Benchmark for La3CSn (Pm-3m)

Lattice constant a: calculated: DFT-r2SCAN 5.222 Å | expt.: 5.133 Å (cubic antiperovskite)